Simulation summary

Li$_{2}$VN$_{2}$ (space group No. 137), double counting: following, bands: r2scan, kelvin: 600
functional: r2SCAN+DMFT at 600 K, paramagnetic
paramagnetic DMFT band gap: 0.0 eV
largest long-time local moment (z component, paramagnetic DMFT): 0.50 μ_B
largest single-axis instantaneous local moment from dynamical mean-field theory: 1.66 μ_B

Ti$_{5}$Si$_{4}$ (space group No. 92)
functional: r2SCAN+DMFT at 600 K with a fixed double counting, paramagnetic
paramagnetic DMFT band gap: 0.0 eV
DMFT mass enhancement: 1.16
linear specific-heat coefficient γ (DMFT, per f.u.): 14.6 mJ/(mol K²)
largest single-axis instantaneous local moment from dynamical mean-field theory: 1.63 μ_B
largest long-time local moment (z component, paramagnetic DMFT): 0.12 μ_B

FePd$_{2}$Se$_{2}$ (space group No. 72), double counting: fixed, bands: pbesol, kelvin: 600
functional: PBEsol+DMFT at 600 K with a fixed double counting, paramagnetic
paramagnetic DMFT band gap: 0.0 eV
DMFT mass enhancement: 2.69
linear specific-heat coefficient γ (DMFT, per f.u.): 20.8 mJ/(mol K²)
largest long-time local moment (z component, paramagnetic DMFT): 1.37 μ_B
largest single-axis instantaneous local moment from dynamical mean-field theory: 2.23 μ_B

Nd₃Tb₃CrBiTe (space group P-6, no. 174), double counting: fixed, bands: r2scan, kelvin: 600
functional: r2SCAN+DMFT at 600 K with a fixed double counting, paramagnetic
remark: 4f levels left out; 4f moments left out
paramagnetic DMFT band gap: 0.0 eV
DMFT mass enhancement: 1.24
linear specific-heat coefficient γ (DMFT, per f.u.): 27.0 mJ/(mol K²)
largest long-time local moment (z component, paramagnetic DMFT): 1.12 μ_B
largest single-axis instantaneous local moment from dynamical mean-field theory: 2.50 μ_B

Fe$_{9}$Al$_{13}$Ge$_{2}$ (space group No. 12), u: 7.2, double counting: fixed, bands: pbesol, kelvin: 600
functional: PBEsol+DMFT at 600 K with U = 7.2 eV and a fixed double counting, paramagnetic
paramagnetic DMFT band gap: 0.0 eV
DMFT mass enhancement: 1.30
linear specific-heat coefficient γ (DMFT, per f.u.): 15.2 mJ/(mol K²)
largest long-time local moment (z component, paramagnetic DMFT): 0.20 μ_B
largest single-axis instantaneous local moment from dynamical mean-field theory: 1.66 μ_B

AgNiO$_{3}$ (space group No. 148), double counting: fixed, bands: r2scan, kelvin: 600
functional: r2SCAN+DMFT at 600 K with a fixed double counting, paramagnetic
paramagnetic DMFT band gap: 0.0 eV
DMFT mass enhancement: 1.31
linear specific-heat coefficient γ (DMFT, per f.u.): 11.3 mJ/(mol K²)
largest long-time local moment (z component, paramagnetic DMFT): 0.19 μ_B
largest single-axis instantaneous local moment from dynamical mean-field theory: 1.22 μ_B

Co$_{4}$GeSi (space group No. 31), double counting: fixed, bands: pbesol, kelvin: 600
functional: PBEsol+DMFT at 600 K with a fixed double counting, paramagnetic
paramagnetic DMFT band gap: 0.0 eV
DMFT mass enhancement: 1.63
linear specific-heat coefficient γ (DMFT, per f.u.): 33.5 mJ/(mol K²)
largest long-time local moment (z component, paramagnetic DMFT): 0.33 μ_B
largest single-axis instantaneous local moment from dynamical mean-field theory: 1.43 μ_B

WMo$_{3}$ (space group No. 225)
functional: r2SCAN+DMFT at 600 K with a fixed double counting, paramagnetic
paramagnetic DMFT band gap: 0.0 eV
DMFT mass enhancement: 1.07
largest single-axis instantaneous local moment from dynamical mean-field theory: 1.73 μ_B
largest long-time local moment (z component, paramagnetic DMFT): 0.07 μ_B

Mg$_{3}$NiTi$_{5}$N$_{9}$ (space group No. 12), double counting: fixed, bands: r2scan, kelvin: 600
functional: r2SCAN+DMFT at 600 K with a fixed double counting, paramagnetic
paramagnetic DMFT band gap: 0.0 eV
largest long-time local moment (z component, paramagnetic DMFT): 0.58 μ_B
largest single-axis instantaneous local moment from dynamical mean-field theory: 1.35 μ_B

KSrNbVO6 (space group Fddd), double counting: following, bands: r2scan, kelvin: 600
functional: r2SCAN+DMFT at 600 K, paramagnetic
paramagnetic DMFT band gap: 0.0 eV
largest long-time local moment (z component, paramagnetic DMFT): 0.59 μ_B
largest single-axis instantaneous local moment from dynamical mean-field theory: 1.56 μ_B

eta-carbide Mo$_{3}$Mn$_{3}$C, double counting: fixed, bands: pbesol, kelvin: 600
functional: PBEsol+DMFT at 600 K with a fixed double counting, paramagnetic
paramagnetic DMFT band gap: 0.0 eV
DMFT mass enhancement: 1.49
linear specific-heat coefficient γ (DMFT, per f.u.): 30.6 mJ/(mol K²)
largest long-time local moment (z component, paramagnetic DMFT): 0.55 μ_B
largest single-axis instantaneous local moment from dynamical mean-field theory: 2.09 μ_B

CrIrO$_{5}$ (space group No. 5), double counting: following, bands: pbesol, kelvin: 600
functional: PBEsol+DMFT at 600 K, paramagnetic
paramagnetic DMFT band gap: 0.0 eV
DMFT mass enhancement: 1.27
linear specific-heat coefficient γ (DMFT, per f.u.): 11.2 mJ/(mol K²)
DMFT persistent local moment: 0.50 μ_B
DMFT instantaneous local magnetic moment: 1.9 μ_B

Ruddlesden-Popper Sr$_{3}$Cr$_{2}$O$_{7}$ (space group No. 139), double counting: following, bands: pbesol, kelvin: 600
functional: PBEsol+DMFT at 600 K, paramagnetic
paramagnetic DMFT band gap: 0.0 eV
DMFT mass enhancement: 3.35
linear specific-heat coefficient γ (DMFT, per f.u.): 105.3 mJ/(mol K²)
DMFT persistent local moment: 1.77 μ_B
DMFT instantaneous local magnetic moment: 2.3 μ_B

Co$_{3}$Cu$_{5}$ (space group No. 123), double counting: fixed, bands: r2scan, kelvin: 600
functional: r2SCAN+DMFT at 600 K with a fixed double counting, paramagnetic
paramagnetic DMFT band gap: 0.0 eV
largest long-time local moment (z component, paramagnetic DMFT): 0.59 μ_B
largest single-axis instantaneous local moment from dynamical mean-field theory: 1.54 μ_B

ScFeAl (space group No. 74), double counting: fixed, bands: r2scan, kelvin: 600
functional: r2SCAN+DMFT at 600 K with a fixed double counting, paramagnetic
paramagnetic DMFT band gap: 0.0 eV
largest long-time local moment (z component, paramagnetic DMFT): 0.80 μ_B
largest single-axis instantaneous local moment from dynamical mean-field theory: 1.92 μ_B

YThFe$_{2}$Rh$_{2}$GeSi$_{3}$ (space group No. 99), double counting: fixed, bands: pbesol, kelvin: 600
functional: PBEsol+DMFT at 600 K with a fixed double counting, paramagnetic
paramagnetic DMFT band gap: 0.0 eV
DMFT mass enhancement: 2.40
linear specific-heat coefficient γ (DMFT, per f.u.): 59.2 mJ/(mol K²)
largest long-time local moment (z component, paramagnetic DMFT): 1.50 μ_B
largest single-axis instantaneous local moment from dynamical mean-field theory: 2.19 μ_B

ScRuAs (space group No. 189)
functional: r2SCAN+DMFT at 600 K with a fixed double counting, paramagnetic
paramagnetic DMFT band gap: 0.0 eV
DMFT mass enhancement: 1.09
linear specific-heat coefficient γ (DMFT, per f.u.): 2.0 mJ/(mol K²)
largest single-axis instantaneous local moment from dynamical mean-field theory: 1.43 μ_B
largest long-time local moment (z component, paramagnetic DMFT): 0.08 μ_B

YCrC$_{2}$ (space group No. 194), double counting: fixed, bands: pbesol, kelvin: 600
functional: PBEsol+DMFT at 600 K with a fixed double counting, paramagnetic
paramagnetic DMFT band gap: 0.0 eV
DMFT mass enhancement: 1.59
linear specific-heat coefficient γ (DMFT, per f.u.): 7.0 mJ/(mol K²)
largest long-time local moment (z component, paramagnetic DMFT): 0.63 μ_B
largest single-axis instantaneous local moment from dynamical mean-field theory: 2.09 μ_B

Ti8Cr4InSn3 (space group P-43m), double counting: fixed, bands: pbesol, kelvin: 600
functional: PBEsol+DMFT at 600 K with a fixed double counting, paramagnetic
paramagnetic DMFT band gap: 0.0 eV
DMFT mass enhancement: 2.84
linear specific-heat coefficient γ (DMFT, per f.u.): 139.6 mJ/(mol K²)
DMFT persistent local moment: 1.93 μ_B
DMFT instantaneous local magnetic moment: 2.87 μ_B

InTi2S4 (space group Fd-3m), double counting: fixed, bands: pbesol, kelvin: 600
functional: PBEsol+DMFT at 600 K with a fixed double counting, paramagnetic
paramagnetic DMFT band gap: 0.0 eV
DMFT mass enhancement: 2.10
linear specific-heat coefficient γ (DMFT, per f.u.): 39.5 mJ/(mol K²)
largest long-time local moment (z component, paramagnetic DMFT): 0.88 μ_B
largest single-axis instantaneous local moment from dynamical mean-field theory: 1.67 μ_B

MoSi2-type FeAl$_{2}$ (space group No. 139), double counting: fixed, bands: r2scan, kelvin: 600
functional: r2SCAN+DMFT at 600 K with a fixed double counting, paramagnetic
paramagnetic DMFT band gap: 0.0 eV
largest long-time local moment (z component, paramagnetic DMFT): 0.03 μ_B
largest single-axis instantaneous local moment from dynamical mean-field theory: 1.54 μ_B

Ti$_{4}$Mn$_{4}$N (space group No. 166), double counting: fixed, bands: r2scan, kelvin: 600
functional: r2SCAN+DMFT at 600 K with a fixed double counting, paramagnetic
paramagnetic DMFT band gap: 0.0 eV

Mn$_{5}$Si$_{3}$C (space group No. 193), u: 8.5, j: 0.99, double counting: fixed, bands: r2scan, kelvin: 780
functional: r2SCAN+DMFT at 780 K with U = 8.5 eV, J = 0.99 eV and a fixed double counting, paramagnetic
paramagnetic DMFT band gap: 0.0 eV

LiCo$_{2}$O$_{4}$ (space group No. 15), j: 0.3, double counting: following, bands: pbesol, kelvin: 600
functional: PBEsol+DMFT at 600 K with J = 0.3 eV, paramagnetic
remark: probably too wide
paramagnetic DMFT band gap: 0.6 eV